Within BEEF-vdW on rev-vdW-DF2 geometries, an ordered monolayer of the phosphonic acid C12H27O3P (R-PO(OH)2 → RPO3H* + ½ H2, R = dodecyl) on bare (100) surface of TiC (3.57 molecules per nm², 1 per cell) (remark: not checked against measurements) is found to have a reaction energy per molecule relative to the uncoated surface and gas-phase molecules (negative = favorable) of -2.15 eV and a surface work function prior to functionalisation of 4.66 eV.
interstitial H in non-crystalline Ga-Sn oxide of metal ratio Ga:Sn = 1:1 was studied in r²SCAN (remark: a learned potential made the glass; not checked against measurements; only 5 of 12 sites gave a value), where its σ_sites of the minimum single-hop barrier for H moving from a metal to a hydroxyl, q = -1 equals 0.30 eV.
Within DD-r2SCAN, an Ag_Zr center in monoclinic O2Zr (net spin 1 μB at charge 0 and 0 μB at charge -1) (remark: one charge is never the lowest (negative U); the same atoms are lower as another defect; such values missed their lab check) is found to have a reorganisation energy λ for q = 0, starting at the q = -1 equilibrium geometry of 1.31 eV, a Huang–Rhys factor S for relaxation in charge state 0 from the geometry of charge state -1 of 33, an effective phonon energy ħΩ in charge state 0, along the 0/-1 configuration coordinate of 35 meV, a reorganisation energy λ for q = -1, starting at the q = 0 equilibrium geometry of 1.50 eV, a Huang–Rhys factor S for relaxation in charge state -1 from the geometry of charge state 0 of 36 and an effective phonon energy ħΩ in charge state -1, along the 0/-1 configuration coordinate of 38 meV.
a single W adatom on Al(111) with Zr in a quarter of its top layer was studied in transition-state theory on r2SCAN+rVV10 (remark: not checked against measurements; the adatom is only metastable, as it can enter the surface; the search for paths was incomplete; the adatom is metastable, as it's lower once it enters or rearranges the surface; a saddle lies slightly off the traced path; functionals disagree on its spin; the added element's arrangement is assumed; the prefactor is assumed, and may be tenfold off; only a scale, as the barrier is under 3 kT), where its surface exchange rate per path for the adatom at 100 °C equals 6.1e+11 s⁻¹, its surface exchange rate per path for the adatom at 250 °C equals 1.8e+12 s⁻¹ and its surface exchange rate per path for the adatom at 400 °C equals 3.4e+12 s⁻¹.